Q: What does DFT (r2SCAN) give for the (201) surface plane of B2O3 (Cc, #9)?
A: The surface formation energy is 0.79 J/m².
Measurements on B2O3 (phase not stated) find a mean surface energy of 0.096 J/m² (solid).

Task: estimate the DFT (r2SCAN) result for FeZn2CuO4 (P-3m1, #164).
Answer: E_f -1.39 eV per atom

Q: What does DFT (r2SCAN) give for BaCoZnAs2 (I-4m2)?
A: The net magnetic moment μ is 0.00 μB per atom.

Task: estimate the DFT (r2SCAN) result for Zn4Ba (I4/mmm, #139) (without spin polarization).
Answer: D_calc 6.02 g/cm^3, E_coh 1.78 eV per atom and density of states at the Fermi level 0.587 per eV per atom

Q: What does DFT (r2SCAN) give for In2Ni3O6 (C2/m, #12)?
A: The D_calc is 6.81 g/cm^3, the energy relative to competing phases is 112 meV/atom and the E_coh is 4.62 eV per atom.

Task: estimate the PBEsol+DMFT at 600 K with a fixed double counting result for Ti8Ni2SrKN12 (C2/m, #12) (double counting: fixed, bands: pbesol, kelvin: 600).
Answer: magnetic-ion share of the DMFT DOS at the gap edge where that share is smaller (0 if gapless or if a wide band sets the gap) 0.00 %

Q: What does DFT (r2SCAN) give for Ru6Si (Amm2)?
A: The D_calc is 11.30 g/cm^3, the energy relative to competing phases is 66 meV/atom, the E_coh is 6.19 eV per atom and the density of states at the Fermi level is 0.73 per eV per atom.

Task: estimate the DFT (r2SCAN) result for SrCoMnN2 (P2/c).
Answer: highest magnetic moment on any atom 2.75 μ_B, spontaneous magnetization 0.00 T, magnitude of the spin polarisation P at the Fermi energy 0.00 % and E(lowest non-FM order) − E(FM) -194 meV per magnetic atom